Simulation summary

| crystal | space group | case | theory | enthalpy of formation [eV per atom] |
|---|---|---|---|---|
| Nd2TiVO6 | #14 | - | HSE06 | -3.30 |
| GaNb3N6 | #38 | - | r²SCAN | -0.78 |
| MnZn2Ga2P4 | #57 | - | r2SCAN+rVV10 | -0.28 |
| FeCuAsI | #166 | - | r2SCAN+rVV10 | -0.03 |
| Y2C3Sb | #8 | non-spin-polarized | r2SCAN+rVV10 | -0.54 |
| Ac4Ni4Hf3Sn4F8 | #156 | - | HSE06 | -2.35 |
| MnCrTe2 | P2/c | - | r2SCAN+rVV10 | -0.41 |
| CuNiFeKrS4 | #1 | - | r2SCAN+rVV10 | -0.34 |
| TaCO4 | #14 | - | r²SCAN | -2.26 |
| NaAlBi2 | #113 | non-spin-polarized | r2SCAN+rVV10 | -0.10 |
| YHf3N3 | #214 | - | r²SCAN | -1.62 |
| BaCu3PSe5 | #1 | - | r²SCAN | -0.65 |
| Ta3Te5 | C2/m | - | r2SCAN+rVV10 | -0.41 |
| CsVS2 | #98 | - | r2SCAN+rVV10 | -1.09 |
| LaMg3InAs4 | #10 | - | r2SCAN+rVV10 | -0.89 |
| Sc2MoO6 | #13 | - | r²SCAN | -3.08 |
| AlTaWO7 | #14 | - | r2SCAN+rVV10 | -2.81 |
| BaNiC | #12 | - | r²SCAN | 0.03 |
| La8MgNi6 | #148 | non-spin-polarized | r²SCAN | -0.23 |
| ScInHfS5 | #2 | - | r2SCAN+rVV10 | -1.57 |
| PdTi4N3 | P63/mmc | - | r²SCAN | -1.59 |
| SnGeS2 | P21 | - | r²SCAN | -0.33 |
| CrRh3O6 | P21/c | - | HSE06 | -1.25 |
| CsBeVS3 | #194 | - | r²SCAN | -1.11 |